perovskite-type BaTiO₃ containing 2 K on Ba sites and 2 Ta on Ti sites per 8 formula units, one quasi-random cell, stress-free
functional: DFT (LDA)
remark: not checked against measurements
formation energy relative to 0.75 perovskite BaTiO₃ + 0.25 perovskite KTaO₃: 49.9 meV per formula unit